## FeHf4Si (110) surface (space group P4/mcc), 9.0 Å thick layer
r2SCAN results
calculated bandgap energy: 0.00 eV

## GeTa (001) surface (space group P213), 12.7 Å thick layer
SevenNet-l3i5 (machine-learned potential) results
γ_surf: 1.53 J/m2

## F7HK2Ti (space group P21/m), substitutional O on the F site (site 2 of 5), substituted fraction x = 1/28
r2SCAN results
total spin magnetic moment of the cell: 1 Bohr magnetons

## HgSe2Zn (space group I-42d)
r2SCAN results
calculated largest gap near EF: 0.438 eV
calculated energy of the lowest unoccupied state relative to the highest occupied state: 0.438 eV

## Co3Pd2 (space group P3m1), substitutional Ag on the Pd site (site 2 of 4), dopant: Ag, 8.33%
r2SCAN results
density of states within about 0.4 eV of the Fermi energy: 0.792 states/eV per atom
near-EF spin polarization: -65.24 %
total spin magnetic moment of the cell: 37.52 Bohr magnetons
highest spin moment of any atom: 2.119 Bohr magnetons

## AuCu8Ni2 (001) surface (space group C2/m), 5.5 Å thick layer
HSE06 results
density of states within about 0.2 eV of the Fermi energy: 0.294 states/eV per atom

## AgInSe2 (silver indium diselenide) (space group R3m), (11-20) face, 6.5 Å thick layer
vdW-DF-C09 results
CBM depth below vacuum: 4.60 eV

## BeC2Mg3 (space group Pn-3m)
r²SCAN+D3(BJ) results
orientationally averaged effective hole mass (harmonic average): 0.383 m₀